First-principles data

IrCu₂Al₃ intermetallic (space group P4/mmm); GGA-PBEsol; lowest Γ-point phonon frequency excluding acoustic modes (imaginary reported as negative): 100.6 1/cm
Ba2TiNbO6 (space group Fm-3m); SevenNet-l3i5 (machine-learned potential); lowest Γ-point phonon frequency excluding acoustic modes (imaginary reported as negative): 109.0 1/cm
Mn₂CoFe intermetallic (space group P4/mmm); GGA-PBEsol; lowest Γ-point phonon frequency excluding acoustic modes (imaginary reported as negative): 207.2 1/cm
HfSSe (space group P2₁/m), +1.6% [001] uniaxial strain, lateral dimensions fixed; r2SCAN+rVV10; lowest Γ-point phonon frequency excluding acoustic modes (imaginary reported as negative): 57.41 1/cm
copper zinc oxide (CuZnO₂) (space group R3m); MACE-MPA-0 (machine-learned potential); lowest Γ-point phonon frequency excluding acoustic modes (imaginary reported as negative): 69.01 1/cm
thorium rhodium silicide (ThRh₂Si₂) (space group I4/mmm), biaxially strained by +1.2% in the (100) plane; GGA-PBEsol; lowest Γ-point phonon frequency excluding acoustic modes (imaginary reported as negative): 114.4 1/cm
rutile NiF₂ (space group P4₂/mnm), (001)-plane biaxial strain: +3%, cell clamped out of plane; DFT-LDA (remark: doubtful); lowest Γ-point phonon frequency excluding acoustic modes (imaginary reported as negative): 151.7 1/cm
tungsten sulfide (WS₂) (space group P6₃/mmc), biaxially strained by +2% in the (0001) plane; PET-OMat-S+D3(BJ) (machine-learned potential); lowest Γ-point phonon frequency excluding acoustic modes (imaginary reported as negative): 22.88 1/cm